| Crystal | Case | Theory | Remark | Result |
|---|---|---|---|---|
| In on B's site in free-standing monolayer h-BN | - | HSE06 | such sites, shapes and spins missed their lab check | total spin magnetisation (q = -2) 0.0 μ_B; minimum In–N distance for defect charge -2 2.23 Å; QB(In) at q = -2 0.51 e |
| substitutional Ru on the Mo site in freestanding 2H-MoSe2 monolayer | - | HSE06 | may be a broken-symmetry spin state; such sites, shapes and spins missed their lab check | total spin magnetisation (q = -1) 1 μ_B |
| Si_W in free-standing monolayer WSi2N4 | - | HSE06 | may be a broken-symmetry spin state; such sites, shapes and spins missed their lab check | total spin magnetisation (q = 0) 0.0 μ_B |
| lone Se adatom on free-standing phosphorene-like (puckered) monolayer GeSe | - | HSE06 | such sites, shapes and spins missed their lab check | total spin magnetisation (q = +2) 0.0 μ_B; total spin magnetisation (q = +1) 1 μ_B; total spin magnetisation (q = 0) 0.0 μ_B; total spin magnetisation (q = -1) 1 μ_B; total spin magnetisation (q = -2) 0.0 μ_B |
| 4% biaxially stretched free-standing 2H-MoS2 monolayer containing one molybdenum monovacancy | - | HSE06 | may be a broken-symmetry spin state; such sites, shapes and spins missed their lab check | total spin magnetisation (q = +1) 1 μ_B; total spin magnetisation (q = 0) 2 μ_B; total spin magnetisation (q = -1) 1 μ_B; total spin magnetisation (q = -2) 0.0 μ_B |
| interstitial Ni inside the layer in free-standing monolayer 2H-MoTe2 | - | HSE06 | such sites, shapes and spins missed their lab check | total spin magnetisation (q = -1) 1 μ_B; minimum Ni–Mo distance for defect charge -1 2.39 Å; QB(Ni) at q = -1 -0.26 e |
| H_i near the m-ZrO2(001)/a-SiO2 interface | at a depth of 4.7 Å from interface 1 in m-ZrO2, coordination 1 O at q = +1, 3 Zr at q = -1 | HSE06 | one site in one model | spin-only total magnetic moment of the supercell, charge state +1 0.00 μ_B; d_min of the H atom (bond to O, q = +1) 0.964 Å; IAO atomic charge of H for the defect in charge state +1 0.37 e |
| atomic selenium (one atom) on a free-standing pristine two-layer sheet of hexagonal SiO2 | permeation TS | HSE06-D3(BJ) on r2SCAN+rVV10 geometries | - | net spin magnetisation 2 μ_B; calculated occupied–unoccupied gap at the Brillouin-zone centre (84-atom periodic sheet) 2.46 eV |